Calculated properties

* fluorinated monoclinic HfO<sub>2</sub>(-111) surface with 18.3 F atoms per nm², one impact of a neutral 25 eV Ar atom, incident at 55° from the normal, on a line that passes 1.85 Å from F 1.2 Å above the top and 0.91 Å from F 0.9 Å above the top, slab at 0 K: RPBE on r2SCAN geometries (remark: not checked against measurements; one trajectory, not a mean) energy of the relaxed post-impact slab and all outgoing species at rest, relative to the initial slab plus the isolated projectile 0.58 eV
* tungsten (110) after deposition of 14.2 F per nm² onto the bare surface, one impact of a neutral 15 eV Ar atom, incident along the normal, aimed at a point 0.1 Å from the middle of the widest gap between the top atoms, on a line that passes 1.92 Å from F 1.6 Å above the top and 1.74 Å from F 1.2 Å above the top, slab at 0 K: PBEsol on r2SCAN geometries (remark: not checked against measurements; one trajectory, not a mean) energy of the relaxed post-impact slab and all outgoing species at rest, relative to the initial slab plus the isolated projectile 0.48 eV